Simulation summary

crystal, symmetry, system, experiment, method, remark, result
WNiP2 (10-10), P63/mmc, 14.4 Å film, -, r2SCAN, -, specific surface energy 1.88 J m⁻²
Zr3PtNi2Zn3, P-62m, "(10-10) surface, 6.0 Å film", -, HSE06, -, N(E) within ~0.2 eV of E_F 0.693 states/eV per atom
NbW2, P-3m1, "(10-10) surface, 7.8 Å film", -, r2SCAN, -, E_vac − E_F 3.93 eV
RhScGe, Pnma, -, -, PBEsol, -, N(E) within ~0.4 eV of E_F 0.481 states/eV per atom
Ga2Na2GeSe6, Fdd2, "Ge-site In, 1 in 4", -, r2SCAN, -, substitution energy E_sub 0.27 eV
Zr2MgN (11-20), R3m, 8.2 Å film, -, r2SCAN, -, E_vac − E_F 3.14 eV
NbSc2B6, P6/mmm, -, -, PBEsol, -, elastic constant C33 438.5 GPa; elastic constant C44 250.7 GPa; ν_VRH 0.117
VTa2TiC3, R3m, "C-site B (next to 3 Ta and 3 V), 1 in 12", -, PBEsol, "doubtful: the average over energy may be far from the value at the Fermi level itself, and can even change the other way", N(E) within ~0.4 eV of E_F 0.570 states/eV per atom
InGa4As5, Cm, "(010) surface, 6.1 Å film", "Ga0.8In0.2As (alloy, F-43m): band gap 1.13 eV (film, 300 K, direct, epitaxial single crystal on (100) GaAs, n = 1e17 to 1e18 cm-3, electroreflectance)", r2SCAN, -, calculated smallest direct gap 0.907 eV
Zr4TiC5, I4/mmm, "(110) surface, 9.2 Å film", -, HISS, -, E_vac − E_F 4.12 eV
Zr2Ti3RuN6, C2/m, "C substituting for N (site 1 of 2), 4.17% C", -, r2SCAN, "doubtful: the cells may differ in a second way, such as a distortion that only some of them made, so their differences needn't come from the stated change", average of the 6 shortest interatomic distances from the doping site 2.135 Å
Ru2PtCuAl2, P4/mmm, "(110) surface, 8.5 Å film", -, GAM, -, calculated bandgap energy 0.00 eV
SnGe3Si10, R3m, "Si-site C (site 7 of 10), 1 in 30", -, r2SCAN, -, substitution energy E_sub 1.73 eV
Al6CuNiPt2 (010), Cm, 8.3 Å film, -, GAM, -, E_vac − E_F 4.53 eV
Zn2Cd3SSe4 (11-20), R3m, 4.1 Å film, -, optPBE-vdW, -, ionization energy 5.98 eV
Al3CuNi, P3m1, -, -, EAM (force field), -, elastic constant C44 18.32 GPa; ν_VRH 0.441